Q: What does PBEsol give for Rb₃TaTe₄ (space group I4̄3m) (+3.6% biaxial strain in the (001) plane)?
A: The electron effective mass is 0.79 m0.

Q: What does HLE16 give for SnC₂N₂Se₂ (space group P1̄) (remark: doubtful)?
A: The electron effective mass is 1.75 m0.

Q: What does r2SCAN give for Pb₄HgS₅ (space group I4)?
A: The electron effective mass is 0.22 m0.

Q: What does r²SCAN+D3(BJ) give for C₁₆H₁₁BrO (space group P2₁/c) (at 1 GPa) (remark: doubtful)?
A: The electron effective mass is 7.64 m0.

Q: What does r²SCAN+D3(BJ) give for C₈H₁₂ (space group C2/c) (at 4 GPa)?
A: The electron effective mass is 1.08 m0.

Task: estimate the r2SCAN result for ScAl₆BP₈ (space group P3m1).
Answer: electron effective mass 0.21 m0

Q: What does mTASK give for SrSbO₃ (space group C2/m)?
A: The electron effective mass is 0.31 m0.

Q: What does r2SCAN give for Fr₃Na₂AgSbP (space group R3m)?
A: The electron effective mass is 0.16 m0.